Calculated properties

DFT-PBEsol predicts that Ga1 P1 (space group P42/mnm, tetragonal) has a maximum phonon frequency at Γ (simulation cell) of 394.9 1/cm.
DFT-r2SCAN gives Be3Zn3Te4Se2 (space group P1) a mean high-frequency relative permittivity of 6.956 and a mean long-wavelength refractive index of 2.638.
PET-MAD-S 1.6 (machine-learned potential) gives Br1 Cl5 Cs2 Po1 (space group I4mm, tetragonal) (under biaxial strain of +3% in the (100) plane) an average volume per atom of 35 A^3/atom.
HISS gives F6 Mo1 V1 (space group R-3, rhombohedral) (uniaxial strain ε = +1.5% along [11-20]) a magnetic moment of 0.6 μB per atom.
PET-MAD-S 1.6+D3(BJ) (machine-learned potential) gives Ga7AlAs7Sb (space group R3m) a bulk elastic modulus of 64 GPa.
r2SCAN+D3(BJ)-ATM predicts that Ba1 Br1 Lu1 O6 (space group P312, trigonal) (at p = 3 GPa) (remark: without LO-TO splitting) has a maximum zone-center phonon frequency (no LO-TO splitting) of 656 1/cm.
DFT-r2SCAN predicts that NbPd2Cu (space group P4/mmm) has a ρ_calc of 10.27 g/cm^3, an average nearest-neighbour interatomic distance of 2.757 angstrom, an a-axis lattice constant of 3.929 angstrom, a cell parameter along the c axis of 3.868 angstrom and a mean distance between the palladium site and the 12 closest atoms of 2.764 angstrom.
SevenNet-0+D3(BJ) (machine-learned potential) gives Zn3SeS2 (space group Cc) an average volume per atom of 21 A^3/atom.
DFT-PBEsol gives Ag8 Nb1 V1 (space group Cmmm, orthorhombic) a DOS within ~0.2 eV of EF of 0.588 states/eV per atom, a polycrystalline shear modulus in the Voigt-Reuss-Hill approximation of 37.07 GPa, a Hill-averaged Young's modulus of 102.0 GPa, a νH of 0.376, a polycrystalline longitudinal sound velocity of 4.259 km s⁻¹ and a polycrystalline transverse sound velocity of 1.901 km s⁻¹.
DFT-PBEsol predicts that Mg6 O7 Zn1 (space group Immm, orthorhombic) has a CBM effective mass of 0.35 m0.
DFT (LDA) gives Ga2 In2 S2 Se1 Te1 (space group Pm, monoclinic) a hole conductivity effective mass (directional harmonic mean) of 0.486 m0.
DFT-PBEsol gives Cs3 O2 S2 Ta1 (space group Imm2, orthorhombic) an average volume per atom of 36 A^3/atom.
DFT-r2SCAN predicts that Al2 Ga1 P3 (space group Immm, orthorhombic) has an average volume per atom of 16 A^3/atom.
DFT-r2SCAN predicts that Ga4Al3N7 (space group R3m) (remark: without LO-TO splitting) has a maximum zone-center phonon frequency (no LO-TO splitting) of 838 1/cm.
rev-vdW-DF2 predicts that As1 La1 Pd1 (space group I41md, tetragonal) has an average volume per atom of 23 A^3/atom.
DFT-HSE06 predicts that Pd9AlIn2 (space group Immm) has an average volume per atom of 16 A^3/atom.
PET-OMAD-S (machine-learned potential) gives Al3 Au2 Sr1 (space group P6/mmm, hexagonal) an average volume per atom of 19 A^3/atom.
DFT-r2SCAN gives ordered Mg0.5Zn0.5Te (space group Pmc21, orthorhombic) (under biaxial strain of -1.2% in the (100) plane) an average volume per atom of 31 A^3/atom.
DFT-PBEsol predicts that BeCdSeTe (space group Cc) has a mean high-frequency relative permittivity of 7.794 and a mean long-wavelength refractive index of 2.792.
DFT-HSE06 gives Pd2 Y1 Zn1 (space group Fm-3m, cubic) a formation energy from the elements of -0.9 eV/atom.
MACE-MPA-0 (machine-learned potential) predicts that Ca1 Ni1 Si2 (space group R-3m, rhombohedral) has a bulk elastic modulus of 98 GPa.
DFT-PBEsol predicts that Al7 P2 Sb5 (space group R3m, rhombohedral) (remark: without LO-TO splitting) has a maximum zone-center phonon frequency (no LO-TO splitting) of 426 1/cm.
DFT-PBEsol gives alpha-SrSiO3 (space group C2/c) (+0.8% biaxial strain in the (100) plane) a computed energy band gap of 4.6 eV.
DFT-PBEsol gives Hg1 O4 S1 (space group Pmn21, orthorhombic) a Debye temperature from elastic wave velocities of 253.3 K.